Computed values

r2SCAN run on NiPt, (001) film, about 8 Å thick, with Co for the outermost Ni finished: magnetic moment = 0.97 Bohr magnetons per atom
optB88-vdW run on NbVMo2Se6Te2 (Imm2) (remark: doubtful: it includes the strain energy of another functional's geometry) finished: formation energy referenced to the Imm2 phases of NbMoSe3Te and VMoSe3Te = -0.919 meV per atom
r2SCAN run on Ag2 Al1 F5(100) surface (Immm), 9.2 Å thick film finished: specific surface energy = 0.64 J/m2
HSE06 run on Ti3Sn (Pm-3m), Sc substituting for Ti, 1 in 24 finished: electronic DOS in a window of about ±0.4 eV centered on the Fermi energy = 0.898 states/eV per atom
rMS-RPBEl run on ordered AgAlS0.5Te1.5 (C2) finished: electron effective mass m* = 0.16 m_e
HSE12s+SOC run on Ba2AuN (R-3m), (11-20) surface, 10.0 Å film (remark: doubtful: it includes the strain energy of another functional's geometry) finished: specific surface energy = 0.45 J/m2
r2SCAN run on Ag1 Ge1 Si1 Sn1 Te4 (P2/m) finished: cell volume per atom = 26.6 A^3/atom
WC run on HfO2 (P42/nmc), (100) surface, 7.1 Å film (remark: doubtful: the cells may differ in a second way, such as a distortion that only some of them made, so their differences needn't come from the stated change) finished: ionization energy = 5.86 eV
PBEsol run on potassium hexafluoroiridate(IV) (P-3m1), Cs at the K position, site fraction 1/6 finished: electronic DOS in a window of about ±0.4 eV centered on the Fermi energy = 0.569 states/eV per atom, electron spin polarization in an energy window around EF = -59.13 %, cell spin magnetic moment = 3 Bohr magnetons, largest on-site spin moment = 0.549 Bohr magnetons
LDA run on CdZn5S2Se4 (P1), In substituting for Zn (site 5 of 5), 1 in 10 (remark: doubtful: it includes the strain energy of another functional's geometry) finished: energy of substitution = 1.35 eV
r2SCAN run on Mg3Y3AuCu2 (P-62m), (10-10) surface, 6.4 Å film finished: ⟨dNN⟩ = 2.767 Å, film thickness measured between the outermost atomic centers = 4.961 Å, min. internuclear distance = 2.691 Å
r2SCAN run on Ge8 Pd15 Pt1 Si8 (I4mm) finished: length of lattice vector a = 9.742 Å, cell length c = 10.11 Å
HSEsol run on Ba2 Nb1 O6 Ti1 (Fm-3m) finished: electronic DOS in a window of about ±0.4 eV centered on the Fermi energy = 0.195 states/eV per atom
HSE06 run on Co2 La1 Zn5 (Immm), neutral Zn interstitial, 32-atom simulation cell, with respect to the elemental phases (remark: doubtful: it includes the strain energy of another functional's geometry) finished: E_form = 1.31 eV
PET-OMAD-S (machine-learned potential) run on Pd1 Pt2 Ta1 (Pmmn) (remark: without LO-TO splitting) finished: highest optical phonon frequency at Γ = 193 1/cm
HSE06 run on Cd1 Mg2 S2 Se1(100) surface (Cmc2_1), 12.3 Å thick film finished: conduction band minimum below the vacuum level = 3.25 eV
HSE06 run on ordered CsRbTe0.75Se0.25 (I4mm) finished: computed VBM–CBM gap = 2.60 eV
r2SCAN+rVV10 run on CsFeMo2O8 (P-3), neutral Fe-on-Mo antisite, 36-atom cell (remark: not the ground state) finished: cell spin magnetic moment = 17 Bohr magnetons, largest on-site spin moment = 4.026 Bohr magnetons
PBEsol run on ordered In0.8Al0.2P0.4Sb0.6 (Cm) finished: enthalpy of formation = -0.12 eV atom⁻¹
GAM run on S2 Sc2 Se1 (Immm) (remark: doubtful: it includes the strain energy of another functional's geometry) finished: enthalpy of formation = -1.40 eV atom⁻¹
HISS run on Ga1 I4 Y1 (C2/m), atomically thin sheet, number of layers: 1 finished: computed VBM–CBM gap = 2.42 eV
SevenNet-0 (machine-learned potential) run on Ge1 S3 Sc4 (I4/mmm) finished: cell volume per atom = 18.6 A^3/atom
r2SCAN run on CrTi2ZrN4 (P4/mmm), neutral Zr vacancy, 32-atom cell (remark: doubtful) finished: cell spin magnetic moment = 10.99 Bohr magnetons
rVV10 run on WMo4S10 (Cm), sheet, 1 layer finished: enthalpy of formation = -0.87 eV atom⁻¹
HSE06 run on Bi2 Hf1 Mg1 Pt2(110) surface (I-42d), 4.6 Å thick film (remark: doubtful: it includes the strain energy of another functional's geometry) finished: specific surface energy = 0.99 J/m2
HSE06 run on Rb4AuBr3 (Cmmm), neutral Br interstitial, 32-atom cell, from the pure elements (remark: doubtful: it includes the strain energy of another functional's geometry) finished: E_form = -1.32 eV
r2SCAN run on Ag5 Au6 In1 (Immm) finished: electronic DOS in a window of about ±0.4 eV centered on the Fermi energy = 0.269 states/eV per atom
SOGGA run on C5 Ti3 W1 Zr1 (R3m), Nb at the Zr position, site fraction 1/4 finished: electronic DOS in a window of about ±0.4 eV centered on the Fermi energy = 0.288 states/eV per atom
r2SCAN run on PbFCl-type BaFBr, Cl at the Br position, site fraction 1/8 finished: length of lattice vector a = 4.507 Å, cell length c = 7.436 Å, avg. dopant–NN distance (9 neighbors) = 3.379 Å, volumetric strain based on volume per atom = -0.953 %
PET-OMAD-S+D3(BJ) (machine-learned potential) run on ordered Hf0.6Zr0.4SSe (Cm) finished: cell volume per atom = 21.5 A^3/atom
r2SCAN run on K1 Tl1, (11-20)-oriented film, ca. 11 Å thick, outermost thallium exchanged for indium finished: electronic DOS in a window of about ±0.2 eV centered on the Fermi energy = 0.531 states/eV per atom
r2SCAN+SOC run on LaPt2B2C (I4/mmm), (100) surface, 9.6 Å film finished: vacuum work function = 4.15 eV